crystal; space group; theory; result
tetragonal Hf3Ni4Bi2Sb2 (hafnium nickel bismuth antimonide); I-42m; r2SCAN; "rms displacement at 298 K (Hf, c) 0.065 Å; rms displacement at 298 K (Hf, perpendicular to c) 0.064 Å; rms displacement at 298 K (Ni, c) 0.072 Å; rms displacement at 298 K (Ni, perpendicular to c) 0.071 Å; rms displacement at 298 K (Bi, c) 0.062 Å; rms displacement at 298 K (Bi, perpendicular to c) 0.078 Å"
monoclinic Ag2CdSiSe3S; Cm; r²SCAN+rVV10; "rms displacement at 298 K (Ag, a) 0.245 Å; rms displacement at 298 K (Ag, b) 0.250 Å; rms displacement at 298 K (Ag, c) 0.225 Å; rms displacement at 298 K (Cd, a) 0.157 Å; rms displacement at 298 K (Cd, b) 0.151 Å; rms displacement at 298 K (Cd, c) 0.177 Å"
monoclinic SrMoF5 (strontium molybdenum fluoride); C2/c; r²SCAN+U; "rms displacement at 298 K (Sr, a) 0.089 Å; rms displacement at 298 K (Sr, b) 0.097 Å; rms displacement at 298 K (Sr, c) 0.099 Å; rms displacement at 298 K (Mo, a) 0.083 Å; rms displacement at 298 K (Mo, b) 0.088 Å; rms displacement at 298 K (Mo, c) 0.082 Å"
tetragonal Sr2CuO2F2; I4/mmm; r2SCAN; "rms displacement at 298 K (F, c) 0.101 Å; rms displacement at 298 K (F, perpendicular to c) 0.092 Å"
orthorhombic BaLu2O4 (barium lutetium oxide); Cmcm; r2SCAN; "rms displacement at 298 K (O, a) 0.078 Å; rms displacement at 298 K (O, b) 0.082 Å; rms displacement at 298 K (O, c) 0.078 Å"
monoclinic CuTaO3 (copper tantalum oxide); C2/m; r2SCAN; "rms displacement at 298 K (Cu, a) 0.118 Å; rms displacement at 298 K (Cu, b) 0.130 Å; rms displacement at 298 K (Cu, c) 0.089 Å; rms displacement at 298 K (Ta, a) 0.081 Å; rms displacement at 298 K (Ta, b) 0.079 Å; rms displacement at 298 K (Ta, c) 0.087 Å"
monoclinic TaVO5 (tantalum vanadium oxide); P21/c; r2SCAN; "rms displacement at 298 K (O, a) 0.123 Å; rms displacement at 298 K (O, b) 0.122 Å; rms displacement at 298 K (O, c) 0.124 Å"
monoclinic americium diiodide (AmI2); P21/c; r²SCAN+rVV10; "rms displacement at 298 K (Am, a) 0.147 Å; rms displacement at 298 K (Am, b) 0.122 Å; rms displacement at 298 K (Am, c) 0.138 Å; rms displacement at 298 K (I, a) 0.150 Å; rms displacement at 298 K (I, b) 0.139 Å; rms displacement at 298 K (I, c) 0.147 Å"
tetragonal CaTaWO6 (calcium tantalum tungsten oxide); P42nm; r²SCAN+U; "rms displacement at 298 K (Ca, c) 0.070 Å; rms displacement at 298 K (Ca, perpendicular to c) 0.086 Å; rms displacement at 298 K (Ta, c) 0.059 Å; rms displacement at 298 K (Ta, perpendicular to c) 0.060 Å; rms displacement at 298 K (W, c) 0.054 Å; rms displacement at 298 K (W, perpendicular to c) 0.057 Å"
tetragonal Mn2FeF6 (manganese iron fluoride); P42/mnm; r²SCAN+U; "rms displacement at 298 K (Mn, c) 0.084 Å; rms displacement at 298 K (Mn, perpendicular to c) 0.097 Å; rms displacement at 298 K (Fe, c) 0.080 Å; rms displacement at 298 K (Fe, perpendicular to c) 0.091 Å; rms displacement at 298 K (F, c) 0.102 Å; rms displacement at 298 K (F, perpendicular to c) 0.128 Å"
YSc5N6; C2/m; r2SCAN; "rms displacement at 298 K (N, a) 0.064 Å; rms displacement at 298 K (N, b) 0.064 Å; rms displacement at 298 K (N, c) 0.064 Å"
tetragonal BeCdGe2As4; I-4; r2SCAN; "rms displacement at 298 K (As, c) 0.089 Å; rms displacement at 298 K (As, perpendicular to c) 0.089 Å"
monoclinic KNdGeS4; P21; r²SCAN+rVV10; "rms displacement at 298 K (K, a) 0.174 Å; rms displacement at 298 K (K, b) 0.185 Å; rms displacement at 298 K (K, c) 0.127 Å; rms displacement at 298 K (Nd, a) 0.098 Å; rms displacement at 298 K (Nd, b) 0.110 Å; rms displacement at 298 K (Nd, c) 0.110 Å"
trigonal SrNi2F6 (strontium nickel fluoride); P-31m; r²SCAN+U; "rms displacement at 298 K (Sr, c) 0.080 Å; rms displacement at 298 K (Sr, perpendicular to c) 0.099 Å; rms displacement at 298 K (Ni, c) 0.100 Å; rms displacement at 298 K (Ni, perpendicular to c) 0.085 Å; rms displacement at 298 K (F, c) 0.130 Å; rms displacement at 298 K (F, perpendicular to c) 0.118 Å"
orthorhombic Ca3CrN3 (calcium chromium nitride); Cmcm; r2SCAN; "rms displacement at 298 K (Ca, a) 0.081 Å; rms displacement at 298 K (Ca, b) 0.082 Å; rms displacement at 298 K (Ca, c) 0.077 Å; rms displacement at 298 K (Cr, a) 0.067 Å; rms displacement at 298 K (Cr, b) 0.062 Å; rms displacement at 298 K (Cr, c) 0.066 Å"
monoclinic hafnium tritelluride (HfTe3); P21/m; r²SCAN+rVV10; "rms displacement at 298 K (Hf, a) 0.090 Å; rms displacement at 298 K (Hf, b) 0.081 Å; rms displacement at 298 K (Hf, c) 0.087 Å; rms displacement at 298 K (Te, a) 0.089 Å; rms displacement at 298 K (Te, b) 0.098 Å; rms displacement at 298 K (Te, c) 0.104 Å"